DFT results

## AlB2N3 in P63mc, at 12 GPa
DFT-LDA results
volume: 7 Å³/atom